DFT results

r2SCAN+D3(BJ) gives C7H9NO6S (P-1) (at 0.5 GPa) a wavenumber of the lowest-lying optical phonon at the Brillouin zone centre (negative if imaginary) of 53.00 1/cm.
PBEsol gives VZnCd2Al3 (C2/m) a cell volume per atom of 18 A^3/atom.